Calculated properties

When KBa2Ti2H3O4 [I4/mmm] is calculated with r²SCAN, the shear modulus G is 39 GPa and the Young's modulus (Y) is 97 GPa.
When rhombohedral Fe3CoGe4 [R3, rhombohedral] is calculated with r²SCAN, the shear modulus G is 76 GPa and the Young's modulus (Y) is 192 GPa.